{"compound": "monoclinic ZrO2", "system": "defect pair of scandium on the zirconium site and an oxygen vacancy, charge +2, spin 1/2, on the O site with 3 Zr at a mean 2.09 Å, about C1 symmetry, nucleus: O with 3 Zr at 2.05 to 2.22 Å, 2.59 Å from the atom with the most spin", "method": "PBEsol on HSE06 geometries", "¹⁷O isotropic hyperfine coupling constant [MHz]": -11.2, "A_dip(¹⁷O) (A∥ = A_iso + 2A_dip) [MHz]": -18.6, "¹⁷O quadrupolar coupling constant CQ [MHz]": -2.07, "N↑ − N↓ in the atom's Voronoi cell [electrons]": 0.120}
{"compound": "Si2H6* → SiH3SiH2* + H* on Rh(111) with 1.3 hfac ligands per nm² preadsorbed", "system": "1.57 nm² cell, hfac: hexafluoroacetylacetonate", "method": "harmonic transition-state theory on RPBE//rev-vdW-DF2", "remark": "it may split as it lands; no saddle was found on the path; further bonds break past the saddle; the reactant is unbound in this method, so this means little", "log10 of the forward rate constant in s⁻¹ at 200 °C": 13.0, "log10 of the forward rate constant in s⁻¹ at 300 °C": 13.1, "log10 of the forward rate constant in s⁻¹ at 400 °C": 13.1}
{"compound": "ferroelectric orthorhombic HfO2", "system": "strontium on the hafnium site, μ_tot(q = +2) = 2 μB, μ_tot(q = +1) = 1 μB, q = +1 in a metastable atomic configuration", "method": "HISS + one-dimensional multiphonon theory with HSE06 coupling", "remark": "the same atoms are lower as another defect; such values missed their lab check badly, and real capture can be far faster", "direct multiphonon hole capture cross-section at 300 K, charge state +1 [cm²]": 1.9e-16}
{"compound": "amorphous oxide of In and Ga in the atomic ratio 1:1", "system": "O atom (bonded to 1 In and 2 Ga; 3.19 Å from the defect) at interstitial H (charge -1; as H on metal; nearest metals Ga at 1.7 Å, In at 1.8 Å, Ga at 2.7 Å, In at 3.1 Å and Ga at 3.3 Å)", "method": "r2SCAN", "remark": "such values missed their lab check; a learned potential made the glass; usually not the lowest form at this charge; includes a lasting rearrangement of the glass", "¹⁷O quadrupolar coupling constant C_Q [MHz]": 5.67, "electric-field-gradient (EFG) asymmetry η": 0.16}
{"compound": "thermal ALD of TiN on N/Ti-terminated TiN(100) from Ti(CH3)2Cp2, then H2, then NH3", "system": "doses: 10 Pa for 2 s then 100 Pa for 10 s then 100 Pa for 10 s, with 5 s purges", "method": "a mean-field microkinetic model on rev-vdW-DF2 (worse than guessing on published processes)", "remark": "this model missed its lab check; the model lacks some of a nitride's states, so a lack of growth may be false; the model has no sink for the precursor's carbon, so any that stays limits growth; no growth of TiN; that may be false, as this functional puts deposition too far uphill", "net per-cycle N growth at 100 °C [atoms/nm²]": 0.00, "net per-cycle Ti growth at 100 °C [atoms/nm²]": 0.00}
{"compound": "iridium silicide IrSi", "space_group": "Pnma", "system": "platinum on the iridium site", "method": "r2SCAN", "remark": "not checked against measurements", "heat of solution of platinum (references: bulk Pt and bulk Ir) [eV]": -0.28}
{"compound": "inward boron diffusion at Al3Ti(110) (Al-terminated)", "system": "1.4 B/nm², most stable site at depth ≤ 2.15 Å → most stable site at 2.15–5 Å depth", "method": "rev-vdW-DF2", "remark": "not checked against measurements", "Ea (overall, without ZPE) [eV]": 1.39, "ZPE correction to the activation energy [eV]": -0.03, "kinetic prefactor (300 °C) [s⁻¹]": 8.7e+12}
{"compound": "body-centered cubic Ta", "system": "helium interstitial, in the most stable geometry along its diffusion pathway", "method": "RPBE", "remark": "the same calculation in PBEsol missed its lab check", "relaxation volume [Å³]": 6.5}
{"compound": "Si dangling bond (backed by two Si and one O) with added F near the interface of Al-doped HfO2/SiO2 on Si(001)", "system": "depth 0.6 Å in the Si, upper (001) face against SiO2, interface 1", "method": "HSE06", "remark": "one site in one model", "total spin moment in charge state 0 [μB]": 0.00, "nearest-neighbor distance of the F atom, to Si, charge state 0 [Å]": 1.590, "IAO charge of the F atom, charge state 0 [e]": -0.53}
{"compound": "4H-SiC(000-1) with one H on each top C atom, after adsorbing 4.1 H per nm²", "system": "cell area 0.98 nm²", "method": "r2SCAN+rVV10", "remark": "a rebuilt layer, which a real surface needn't reach; on the hexagonally stacked one of this polytype's two terraces", "q_C from Bader analysis before modification, averaged over surface C that will bond to 1 added H [e]": -2.89, "mean atoms-in-molecules (AIM) Bader charge after the modification for surface C having 1 added H in its coordination shell [e]": -2.17, "avg. C-Si back bond length, surface before modification, intact bonds, surface C with 1 added H [Å]": 1.884, "average length of the unbroken C–Si back bonds after surface modification, for surface C atoms with 1 added H attached [Å]": 1.866}
{"compound": "single H adatom on the Hf(0001) surface", "method": "transition-state theory on r2SCAN+rVV10 with PBEsol's prefactor", "remark": "this method missed its lab check on barriers; the slab's magnetism may be an artefact", "per-path rate constant for hopping in the lowest-barrier direction at 25 °C [s⁻¹]": 6.1e+07, "per-path rate constant for hopping in the lowest-barrier direction at 100 °C [s⁻¹]": 7.5e+08, "per-path rate constant for hopping in the lowest-barrier direction at 250 °C [s⁻¹]": 1.4e+10, "per-path rate constant for hopping in the lowest-barrier direction at 400 °C [s⁻¹]": 6.8e+10}
{"compound": "Zn+Ge co-substituted AlN in the zinc blende structure (cation site fractions: Zn 25%, Ge 25%)", "system": "stress-free, Al24Zn12Ge12N48 SQS supercell, one configuration", "method": "r2SCAN+rVV10", "remark": "not checked against measurements", "ΔE vs. wurtzite (B4) [meV per formula unit]": 9.0}